DFT results

At the HSE06 level, tetragonal Sr₂HfO₄ (P4₂/ncm, no. 138) shows a magnetic moment of 0.0 μB/atom.

At the r2SCAN level, hexagonal Ti₂SiN (P6₃/mmc, no. 194) shows a volume of 12 Å³/atom.

At the r2SCAN+U+rVV10 level, monoclinic Mg₄VO₅ (C2/m, no. 12) shows a density of 4.03 g/cm³ and an energy above competing phases of 3 meV/atom.

At the r2SCANh level, Zn2Sn2SbP3 (C2) shows a calculated band gap of 1.1 eV.